Crystal  Case  Theory  Remark  Ground-state q<sub>Bader</sub>(Cl) [e]  Final-state Bader charge of Cl, including the core-hole charge [e]  Number of electrons gained by the adsorbate on core-hole formation from Bader analysis, which overestimates the charge transfer
bare non-crystalline InGaZnO<sub>4</sub>  Cl atom (in BCl2; bonded to B) of reacted BCl3 (split into BCl2 (on O and Zn) and Cl (on Ga)), coverage 0.86 per nm²  r2SCAN on r2SCAN+rVV10 geometries  one small patch, and a learned potential made the glass; other products may be lower  -0.68  0.07  0.20
bare monoclinic HfO2(001)  Cl atom (bonded to Hf of the surface) of reacted MoO2Cl2 (split into ClMoO2 (on Hf and O) and Cl (on Hf)), coverage 0.95 per nm²  r2SCAN on r2SCAN+rVV10 geometries  the surface is metastable, as it has a lower form; other products may be lower  -0.62  0.09  0.24